Q: What does r2SCAN give for VTiC(1 1 0) [I-42d, #122] (4.8 Å film) (remark: doubtful: the cells may be in different spin or electronic states, so their differences needn't come from the stated change)?
A: The workfunction is 2.88 eV.

Task: estimate the HSE06 result for the (110) surface of TaMoN [P4/nmm] (10.8 Å film).
Answer: workfunction 3.75 eV

Task: estimate the r2SCAN result for a (100) film of Mg4Pt2Ga3 (about 14 Å thick (on the ordered crystal's own axes), with In for the outermost Mg).
Answer: workfunction 4.32 eV

Task: estimate the PBEsol result for Ag4AuPd(0 1 0) [C2/m, #12] (6.1 Å film) (remark: doubtful).
Answer: workfunction 4.68 eV